Calculations on B1 Cu1 Ta4 (space group P4/mcc, tetragonal) with r2SCAN meta-GGA yield a B_0 of 228 GPa.